formula, system, method, remark, 298 K enthalpy referenced to the isolated reactants [kJ/mol]
product complex of the gas-phase protolysis Cu(iPr-amd) + CH3OH → Cu(CH3O) + HiPr-amd, "singlet; HiPr-amd: N,N'-diisopropylacetamidine, iPr-amd: N,N'-diisopropylacetamidinate", PW6B95-D3(BJ)//ωB97X-D3(BJ), not checked against measurements, -134.2
product adduct in the gas-phase ligand-exchange reaction of MoO2F2 with AlI3 to give MoO2FI and AlFI2, in the singlet electronic state, PW6B95-D3(BJ)//ωB97X-D3(BJ), not checked against measurements, -144.0